Within r²SCAN, Mn3Fe3Sn2 [No. 6] (remark: doubtful: it includes the strain energy of another functional's geometry) is found to have a ΔE_mix vs. P63/mmc Mn3Sn and P63/mmc Fe3Sn of -14.56 meV per atom.